- GaAs0.5625Sb0.4375/In0.9375Al0.0625As on InP(001): HSE06 + SOC conduction band discontinuity ΔEc (positive if higher in In₀.₉₃₇₅Al₀.₀₆₂₅As) -0.486 eV, valence band discontinuity ΔEv (positive if higher in GaAs₀.₅₆₂₅Sb₀.₄₃₇₅) 0.260 eV, computed bandgap of GaAs₀.₅₆₂₅Sb₀.₄₃₇₅ 0.690 eV, computed bandgap of In₀.₉₃₇₅Al₀.₀₆₂₅As 0.465 eV
- film of face-centered cubic Ag(110) on antifluorite K₂Te(110), lattice match 2: r2SCAN+rVV10 shortest interatomic distance across the interface 2.87 Å, interface dipole Δ 1.40 eV
- rhombohedral AgScO₂(0001)/monoclinic Ga₂O₃(100) stack: r2SCAN+rVV10 with HSE06 band edges valence band discontinuity ΔEv (positive if higher in AgScO₂) 3.22 eV, conduction band discontinuity ΔEc (positive if higher in AgScO₂) 2.57 eV
- film of trigonal Ta₂C(0001) on trigonal SnS₂(0001): r2SCAN+rVV10 (remark: this method failed a lab check: work of separation) W_sep 4.22 J m-2
- Na3LiZn2Si2S8 [P-4]: DFT-r2SCAN electronic part of the relative permittivity at the r²SCAN level 4.09
- film of fcc Pt(111) on β′-NbRu(101): r2SCAN+rVV10 W_sep 5.26 J m-2, shortest interatomic distance across the interface 2.55 Å, Φ(Pt) − Φ(NbRu) 1.30 eV
- film of CuAl2-type FeSn₂(110) on rhombohedral MgPdF₆(01-12): r2SCAN+rVV10 shortest interatomic distance across the interface 1.95 Å, interface dipole Δ -4.01 eV
- film of cubic VH₂(110) on cubic BAs(110): r2SCAN+rVV10 (remark: this method failed a lab check: work of separation) W_sep 1.78 J m-2
- Fe₅Co₄B₂ [I4₁/amd, #141]: DFT-r2SCAN bulk modulus B0 210 GPa
- film of hexagonal C(0001) on hexagonal Si₃N₄(10-10): r2SCAN+rVV10 shortest interatomic distance across the interface 2.99 Å, interface dipole Δ -0.555 eV
- rhombohedral Al₂O₃(0001)/rhombohedral GeSb₂Te₄(0001) stack: r2SCAN+rVV10 with HSE06 band edges valence band discontinuity ΔEv (positive if higher in Al₂O₃) -2.97 eV, conduction band discontinuity ΔEc (positive if higher in Al₂O₃) 5.00 eV
- cubic CaF₂(110)/M'-GdTaO₄(010) stack, lattice match 2: r2SCAN+rVV10 with HSE06 band edges (remark: 4f levels left out) valence band discontinuity ΔEv (positive if higher in CaF₂) -1.54 eV, conduction band discontinuity ΔEc (positive if higher in CaF₂) 2.35 eV
- C49 ZrSi₂(010) on a cubic SrO(100) substrate, lattice match 2: r2SCAN+rVV10 with HSE06 band edges (remark: this method failed a lab check: a barrier's change between two metals on one substrate) n-type Schottky barrier height 1.25 eV, p-type Schottky barrier height 3.53 eV
- Fm-3m KF(100) on Pm-3m TlCl(100): r2SCAN+rVV10 with HSE06 band edges valence band discontinuity ΔEv (positive if higher in KF) -2.91 eV, conduction band discontinuity ΔEc (positive if higher in KF) 3.22 eV
- P-6m2 NbN(10-10) on Fm-3m MgO(100): r2SCAN+rVV10 shortest interatomic distance across the interface 2.07 Å, interface dipole Δ 1.76 eV
- Ti₅C₂N [R-3m, #166]: DFT-r2SCAN (remark: the magnetic order is undecided) largest local moment 0.22 μ_B, μ0M 0.00 T, absolute value of the spin polarization at EF 0.00 %, FM stabilisation energy against the most favourable competing order -4 meV per magnetic atom